Calculated properties

Q: What does r²SCAN give for amorphous indium zinc oxide (5:1 In:Zn) with one O replaced by N (at an O site originally bonded to Zn at 1.93 Å, In at 2.10 Å, In at 2.14 Å) (remark: a learned potential made the glass; not checked against measurements, and a related check on crystals missed; a single hole may be bound too weakly; one site in one model; in a larger cell the conduction band may take its electrons)?
A: The effective correlation energy U is 0.19 eV.

Task: estimate the rev-vdW-DF2 result for Ru(CH2CHCH2)(CH2CHCH)* → Ru(CH2CHCH2)* + CH2CHCH* on Ru(0001) (remark: this method puts whole depositions too far uphill).
Answer: reaction energy (each species adsorbed separately) 0.11 eV

Q: What does ωB97M-V/SMD//B3LYP-D4 give for the intermediate in the aqueous cleavage of the Si-O bond of Si(OH)2-O in the ring Si(OH)2O(SiH2O)2 (a cluster model of strained SiO2) by OH⁻ (3 further explicit waters, etchant at 1 mol/L, associative path; at this point: adduct)?
A: The Si-O Wiberg bond order (bond to the leaving group) is 0.63, the intrinsic atomic orbital charge on the central Si is 1.85 e and the intrinsic atomic orbital charge on the leaving O is -1.02 e.

Task: estimate the ωB97X-D3(BJ) result for the transition state of the gas-phase reaction MoCp2 + HOSiH2OSiH2OH → MoH(OSiH2OSiH2OH)Cp2 (triplet path; second reactant: a molecular model of a pair of neighbouring silanols; surface modeled: silica).
Answer: magnitude of the imaginary frequency 692 cm-1, total Hirshfeld charge on the first reactant's atoms 0.61 e and net spin population on the first reactant's atoms 1.89

Task: estimate the rev-vdW-DF2 result for an adlayer of CH3C on Al-terminated Al3Ta(110) (1.4 nm² cell) (remark: not checked against measurements; the surface itself rearranges).
Answer: mean formation energy per adsorbate (7.2 per nm², against CH4(g) and H2(g)) 2.33 eV and mean formation energy per adsorbate (12.9 per nm², against CH4(g) and H2(g)) 3.25 eV

Task: estimate the HSE result for a nearest-neighbor Pt_Si–As_Si pair in Si (silicon) (charge -1, spin 1, about C3v symmetry, nucleus: Si with 4 Si at 2.35 to 2.36 Å, 5.99 Å from the atom with the most spin, mean of 3 alike) (remark: the ground state is unsure; sensitive to the k-mesh).
Answer: net spin on the atom (in its Voronoi cell) 0.012 electrons, net s spin on the atom (in its PAW sphere) 0.001 electrons and net p spin on the atom (in its PAW sphere) 0.005 electrons

Task: estimate the GGA-PBEsol result for substitutional B on Si sites at the WSi2(110)/TiN(111) interface (tetragonal WSi2, N-terminated TiN) (one solute atom per 0.71 nm², matched at 4:9 surface cells, rotated by 0.2°, TiN strained by 1.2% and 0.4%) (remark: the same calculation in r2SCAN missed its lab check; an idealized interface, with no sites tried inside the TiN).
Answer: Rice-Wang change in the work of separation per solute atom (negative if embrittling) (solute on the TiN fracture surface) 2.57 eV

Task: estimate the PBE0-D3(BJ)//ωB97X-D3(BJ) result for the gas-phase dissociative ionization e⁻ + MoCl(NMe2) → Mo(NMe2) + Cl⁺ + 2 e⁻ (remark: not checked against measurements).
Answer: thermochemical threshold energy at 0 K 17.53 eV

Task: estimate the r²SCAN result for the Hf_Y defect in cubic yttria (charge +1, on the Y site with 6 O at 2.25 to 2.33 Å, atom: Y with 6 O at 2.26 to 2.37 Å, 3.5 Å from the defect).
Answer: Bader charge of Y (ground state) 2.21 e and change in the Bader charge of Y (from the perfect crystal) 0.00 e

Q: What does r2SCAN with HSE06 band edges give for the Re_Al defect in AlN (aluminum nitride) (remark: spin-orbit coupling matters here, and is left out; less sure for a partly filled d or f shell; a charge may not be stable; an unsure finite-size correction; the host's gap may be too narrow)?
A: The transition level above valence band (+4/+3) is 0.21 eV and the transition level below conduction band (+4/+3) is 5.39 eV.

Task: estimate the r²SCAN result for a Zn atom (bonded to 4 O; 2.42 Å from the defect) (the lower in shift of 2 such) at an O vacancy holding two H (charge +2; as one H on metal and a hydroxyl; the missing O was bonded to 2 Ga and 1 Zn; nearest metals Ga at 1.8 Å, Zn at 1.9 Å, Ga at 2.4 Å, In at 2.8 Å and Zn at 3.6 Å) in amorphous phase of InGaZnO4 (270 K/ps quench) (remark: not checked against measurements; a learned potential made the glass; includes a lasting rearrangement of the glass; without the cell's charged background, about 0.2 eV higher per unit of positive charge; with the core hole its sign may differ).
Answer: initial-state Zn 1s binding-energy shift (relative to its element's mean in the defect-free film) 0.47 eV and initial-state Zn 1s binding-energy shift (relative to the same atom without the defect) 0.10 eV

Task: estimate the PBEsol on HSE06 geometries result for the Zn_Si defect in α-quartz silica (charge -1, spin 1/2, about C2 symmetry, nucleus: Si with 4 O at 1.59 to 1.63 Å, 1.59 Å from the atom with the most spin, mean of 2 alike).
Answer: net spin on the atom (in its Voronoi cell) 0.003 electrons